DFT results

r2SCAN + Boltzmann transport (3- and 4-phonon and isotope scattering) gives wurtzite AlN (P63mc) (300 K, relaxation-time approximation) a frequency below which phonons carry 10% of the heat of 1.7 THz, a frequency below which phonons carry 50% of the heat of 5.3 THz and a frequency below which phonons carry 90% of the heat of 11 THz.

rev-vdW-DF2//r2SCAN+rVV10 predicts that MoCl5 adsorbed on a full inhibitor layer of hexafluoroacetylacetone (enol) (bound by Hhfac → C5HO2F6* + ½ H2; 2.6 per nm²) on Mo (110), bare (1.54 nm² surface unit cell) (remark: not checked against measurements; the adsorbed precursor has a lower state, perhaps behind a barrier) has a molecular adsorption energy (negative if bound) of -0.42 eV.

HSE06 on r2SCAN+rVV10 geometries gives AlN with 8.33% cation-site In doping in the layered-hexagonal (h-BN-type) phase, layers held planar (lattice-matched in plane to wurtzite (0001), biaxially strained by -1%, one SQS supercell (Al₄₄In₄N₄₈)) (remark: not checked against measurements) a film energy relative to the wurtzite-type film of 548.3 meV per formula unit.

LDA on r2SCAN+rVV10 geometries predicts that a free-standing (100) film of 6 cation layers cut from polar orthorhombic (Pca21) HfO2 (polar axis c, 1×2 cell, bare, doped with 2 La for Hf and 1 O vacancy per 51 Å² cell, dopants in the outermost cation layer) (remark: the same calculation in r2SCAN+rVV10 missed its lab check; the doped film is only metastable; the doped film is only metastable with the dopants in the middle) has a La segregation energy with respect to the middle of the slab (negative values favour segregation) of -1.526 eV per La.

HSE06 on r2SCAN+rVV10 geometries gives GaN with 16.7% cation-site Y doping in the layered-hexagonal (h-BN-type) phase, layers held planar (lattice-matched in plane to wurtzite (0001), biaxially strained by 0%, one SQS supercell (Ga₄₀Y₈N₄₈)) (remark: not checked against measurements) a film energy relative to the wurtzite-type film of 445.4 meV per formula unit.

harmonic transition-state theory on RPBE//rev-vdW-DF2 gives the surface reaction Al(C₂H₅)₂Cl_ads → Al(C₂H₅)₂_ads + Cl_ads on CoAl(110), Al/Co termination a base-10 logarithm of the forward reaction rate constant in s⁻¹ at 200 °C of 13.0, a base-10 logarithm of the forward reaction rate constant in s⁻¹ at 300 °C of 13.1, a base-10 logarithm of the forward reaction rate constant in s⁻¹ at 400 °C of 13.1, a log10 of the reverse rate coefficient in s⁻¹ per surface site at 300 °C, for unit coverages of the reacting species of 11.4 and a reactive sticking coefficient at 300 °C (log10) of -1.7.

r2SCAN+rVV10 predicts that Ta(NMe2)5 adsorbed on fluorinated monoclinic HfO2(001), with 7.6 bridging F per nm² (associative (non-dissociative) adsorption at 0.95 nm⁻²) (remark: one of several forms of this termination; the surface is metastable, as it has a lower form) has a q_ads (Bader, net) of 0.18 e and a shift in the local vacuum level above the surface upon adsorption of -1.30 eV.

PBEsol on rescaled r2SCAN geometries predicts that a free-standing (111) slab, 1.42 nm thick, of scandium trialuminide (Pm-3m) (6-layer slab) (remark: this method missed its lab check on elements' work functions) has an electron work function of 4.37 eV.

r2SCAN+rVV10 on r2SCAN geometries gives an extra Sr atom in amorphous Si3N4 (charge 0, mean over cells) (remark: not checked against measurements; a learned potential made the glass; the guest binds to a flaw of the glass in some cells; a lower path may be missing) an E_m for migration 10 Å away from the lowest-energy site of 6.60 eV.

scalar-relativistic r2SCAN gives the C + S system (two neutral atoms in free space) (energetically lowest electronic state obtained) an energy of the HOMO with the atoms 0.35 Å apart of -3.66 eV, an energy of the HOMO with the atoms 0.4 Å apart of -3.71 eV, an energy of the HOMO with the atoms 0.45 Å apart of -3.69 eV, an energy of the HOMO with the atoms 0.5 Å apart of -3.65 eV, an energy of the HOMO with the atoms 0.6 Å apart of -3.53 eV and an energy of the HOMO with the atoms 0.7 Å apart of -3.48 eV.

DFT-PBEsol gives the Σ21 (541)[-111] symmetric tilt grain boundary in CsCl-type RhAl (remark: not checked against measurements) an E_GB of 1.420 J/m^2.

DFT (r2SCAN) predicts that a free-standing 1.3 nm thick (100) film of TiSi (Pnma) (16 atomic layers, both faces Ti-terminated and cut 0.86 Å above the next Si layer, 300 K, current along [001]) (remark: not checked against measurements; very sensitive to the Fermi level) has a ballistic conductance per unit width for a Fermi level shift of -0.2 eV of 5.84 G₀/nm, a ballistic conductance per unit width for a Fermi level shift of -0.1 eV of 5.27 G₀/nm, a ballistic conductance per unit width for a Fermi level shift of +0.1 eV of 4.34 G₀/nm and a ballistic conductance per unit width for a Fermi level shift of +0.2 eV of 6.59 G₀/nm.

DFT (r2SCAN) gives an O vacancy near the monoclinic-ZrO₂(001)/amorphous-SiO₂ interface (0.7 Å into the monoclinic ZrO2 from interface 1, total charge +1, reaction: H in the O vacancy → the vacancy + H on a nearby anion) (remark: one path at one site in one model; a doubtful saddle; no saddle lies above both ends; only H's modes are counted; not checked against measurements) a ZPE correction to the forward barrier (H) of 0.030 eV, a ΔZPE of the forward barrier for D of 0.021 eV, a ZPVE correction to the reverse reaction barrier with H of 0.000 eV, a ΔZPE of the reverse barrier with deuterium of 0.000 eV, a zero-point energy contribution to ΔE of reaction, with hydrogen of 0.030 eV and a change in reaction energy due to zero-point energy, deuterated of 0.021 eV.

ωB97M-V//ωB97X-D3(BJ) gives the gas-phase proton-transfer reaction WF₆ + N₂H₄ → W(NH₂NH)F₅ + HF (remark: this method missed its lab check on transition metals' reaction enthalpies) a ΔH of reaction at 298 K of 10.3 kJ mol⁻¹, a ΔG_r at 1 bar and 100 °C of 12.9 kJ mol⁻¹, a ΔG_r at 1 bar and 200 °C of 13.5 kJ mol⁻¹, a ΔG_r at 1 bar and 300 °C of 13.8 kJ mol⁻¹ and a ΔG_r at 1 bar and 400 °C of 14.0 kJ mol⁻¹.

PBEsol (partly with r2SCAN force constants) + T-matrix and Boltzmann transport gives In on the Ga site in corundum-type gallium(III) oxide (uncharged defects at 1E20/cm3, mean over crystal directions) (remark: the same calculation in r2SCAN missed its lab check) a LTC at 300 K with the defect modelled solely by its mass difference ΔM of 14.8 W/(m K) and a phonon thermal conductivity at 300 K with defect-induced force-constant changes but no mass difference of 14.9 W/(m K).

r2SCAN+rVV10 predicts that a short-circuited TiN(111)/Hf₀.₅Zr₀.₅O₂(001)/TiN(111) capacitor with a polar Pca2_1 film and Ti-terminated electrodes (8 cation planes thick, ordered alloy, rock-salt TiN strained to fit the film, abrupt single-domain model, polarization counted from cubic fluorite, with 1/6 O removed for each outermost cation at its top interface, polarized toward the top interface, at the interface that the polarization points toward) (remark: not checked against measurements; the film reconstructed here) has a d_int (last cation plane of the film to first plane of the electrode) of 2.54 Å, a buckling of the interfacial electrode plane of 0.29 Å, a net Bader charge on the half of the electrode adjacent to the interface of 5.00 e/nm², an average net Bader charge of the outermost O in the film of -1.44 e and a maximum protrusion of film oxygen beyond the film's outermost cations of 1.44 Å.

HSE06 (relaxed in HSE06) predicts that substitutional F on the O site in amorphous In-Zn-O (In:Zn = 2:1) (on a fourfold-coordinated O site with In neighbors at 2.05, 2.10, 2.20 and 2.34 Å in the defect-free host) (remark: a learned potential made the glass; not checked against measurements; one site in one model) has an energy of the oxygen vacancy filling reaction with half a molecule of F₂ (defect charge 0 unfilled and +1 filled, Fermi level at the conduction band minimum, negative if favoured) of -5.00 eV and an energy of the oxygen vacancy filling reaction with half a molecule of F₂ (defect charge +2 unfilled and +1 filled, Fermi level at the conduction band minimum, negative if favoured) of -3.45 eV.

DFT (r2SCAN) gives a Zn atom (bonded to 4 O; 2.95 Å from the defect) at interstitial H (charge +1; as a hydroxyl; nearest metals Ga at 2.4 Å, Zn at 2.5 Å, Zn at 2.7 Å, Zn at 2.8 Å and Ga at 2.9 Å) in InGaZnO₄ in the amorphous phase (remark: not checked against measurements; a learned potential made the glass; includes a lasting rearrangement of the glass; without the cell's charged background, about 0.2 eV higher per unit of positive charge; with the core hole its sign may differ) a Zn 1s BE shift (initial state only) vs. mean Zn BE of the defect-free film of -0.02 eV and a change in the atom's initial-state Zn 1s binding energy on introducing the defect of -0.13 eV.

CCSD(T)//PBE0-D3(BJ) predicts that the gas-phase reaction GeMe3(OtBu) → GeMe3 + OtBu (remark: not checked against measurements) has a bond dissociation enthalpy, ΔH_298 of 402.1 kJ mol⁻¹.

DD-PBE0 on HSE06 geometries predicts that Fe on the Si site in 4H-silicon carbide (4H polytype, charge +2, spin 1, on the hexagonal site of Si, about C3v symmetry, nucleus: Si with 4 C at 1.88 to 1.89 Å, 5.33 Å from the atom with the most spin, mean of 9 alike) (remark: may be spin-contaminated; the isotropic part lacks core polarization) has a Fermi-contact hyperfine coupling a for silicon-29 of -1.17 MHz and a ²⁹Si anisotropic hyperfine parameter b (with A∥ = a + 2b) of -0.13 MHz.

ωB97M-V//ωB97X-D3(BJ) predicts that gaseous TaEtCl3 (name: trichloro(ethyl)tantalum) (remark: a ground state's spin is unsure) has a negative-ion energy change on relaxing from the neutral's geometry of -0.28 eV.

DFT (r2SCAN) predicts that an additional gold atom in the amorphous TiSi matrix (atom relaxed after insertion at the largest voids, unweighted mean over sites) (remark: a learned potential made the glass) has a Bader partial charge of gold at rest, not at the saddle point of -1.51 e, a QTAIM atomic volume of Au at the equilibrium position of 21.9 Å3, a local magnetic moment of Au in the relaxed position of 0.0 μB and a separation of the gold atom from its closest neighbor in the relaxed state of 2.39 Å.

scalar-relativistic PBE0 predicts that the N + Ta system (two neutral atoms in free space) (lowest electronic state found, head-on collision, vs. center-of-mass energy) (remark: not checked against measurements) has a minimum internuclear distance at a collision energy of 300 eV of 0.657 Å, a minimum internuclear distance at a collision energy of 1000 eV of 0.4572 Å and a minimum internuclear distance at a collision energy of 3000 eV of 0.308 Å.

harmonic transition-state theory on optB88-vdW//rev-vdW-DF2 predicts that the decomposition of CHCHCHCC* to CHCHCH* + C2* on Si-terminated CoSi₂(111) with an overlayer of 16.1 Si atoms nm⁻² (1.12 nm² surface supercell) (remark: the same calculation in rev-vdW-DF2 missed its lab check on clean surfaces' barriers; the surface itself rearranges) has a base-10 logarithm of the forward reaction rate constant in s⁻¹ at 200 °C of -2.8, a base-10 logarithm of the forward reaction rate constant in s⁻¹ at 300 °C of 0.0 and a base-10 logarithm of the forward reaction rate constant in s⁻¹ at 400 °C of 2.0.

DFT (r2SCAN) gives P on O's site in MgO (Fm-3m) (net spin 0 μB at charge +5 and 1 μB at charge +4) (remark: it has rearranged away from the named sites; one charge is never the lowest (negative U); an unsure charge correction; such values missed their lab check) a structural relaxation energy of the q = +5 state from the atomic positions of the q = +4 state of 2.82 eV and a structural relaxation energy of the q = +4 state from the atomic positions of the q = +5 state of 2.14 eV.

HSE06 on HSE06+D3(BJ) geometries gives an O atom (bonded to 2 Al at 1.68 Å with an angle of 119°; 2.0 Å into the amorphous Al2O3 from the interface) in a stack of amorphous Al₂O₃/monolayer WSe₂ stack (remark: one small model of the interface) a q_IAO(O) in the ground state of -0.94 e.

PBEsol ΔSCF on r2SCAN geometries predicts that F at an interstitial site adjacent to a Ge substitutional in diamond cubic silicon (charge +1, atom: F with 2 Si at 1.75 Å, part of the defect) (remark: such values missed their lab check, which had only other elements; one k-point can split like atoms by about 0.3 eV) has a F 1s BE shift referenced to the F_i defect with charge +1 of 0.00 eV.

RPBE predicts that Cu self-diffusion along the coincidence interface of Cu(111) with Mo(110) (10:8 interface supercell, azimuthal rotation 5.3°, misfit strain of 0.3% and -1.7% taken up by Mo) (remark: the same calculation in r2SCAN missed its lab check; an idealized interface) has a V_Cu migration barrier along [-101] of 0.46 eV, a V_Cu migration barrier along [1-21] of 0.62 eV, an E_m of the Cu self-interstitial along [-101] of 0.37 eV and an E_m of the Cu self-interstitial along [1-21] of 0.60 eV.

r2SCAN+rVV10 predicts that Ru(C5H5)2 adsorbed on the clean Al(111) surface (associative (non-dissociative) adsorption at 0.91 nm⁻²) (remark: some Bader basins are ill defined) has a q_ads (Bader, net) of -0.03 e.

r2SCAN+rVV10 predicts that the etch reaction CaF2(s) + HBr(g) → CaFBr(g) + HF(g) of bulk CaF2 (Fm-3m) has an energy of the overall reaction per atom removed of 4.23 eV.

ωB97M-V/SMD//B3LYP-D4 gives the scission of the Si-N bond of SiF₃-NH₂ (a Si3N4 model cluster) by OH⁻ in aqueous solution (associative attack at 1 molar etchant, with 3 more water molecules included explicitly) (remark: this method missed its lab check) a relative electronic energy of intermediate 3 (adduct, separated reactants as zero) of -122.6 kJ mol⁻¹, an electronic energy of the 4th TS (H is transferred) minus the sum of the electronic energies of the isolated reactants of -118.1 kJ mol⁻¹, an IM4 adduct electronic energy relative to the sum of the isolated reactant energies of -136.4 kJ mol⁻¹, a ΔE_elec(separated reactants → TS5, Si–N bond breaking) of -121.3 kJ mol⁻¹ and an electronic energy ΔE of the product complex referenced to the free reactants of -184.2 kJ mol⁻¹.

harmonic transition-state theory on optB88-vdW//rev-vdW-DF2 gives the reaction Zn(C2H5)(acac)* → Zn(acac)* + C2H5* on Rh(111) (acac: acetylacetonate) (remark: the same calculation in rev-vdW-DF2 missed its lab check on barriers) a base-10 logarithm of the forward reaction rate constant in s⁻¹ at 200 °C of 12.6, a base-10 logarithm of the forward reaction rate constant in s⁻¹ at 300 °C of 12.6, a base-10 logarithm of the forward reaction rate constant in s⁻¹ at 400 °C of 12.6, a log10 of the reverse rate coefficient in s⁻¹ per surface site at 300 °C, for unit coverages of the reacting species of 10.6 and a reactive sticking coefficient at 300 °C (log10) of 0.0.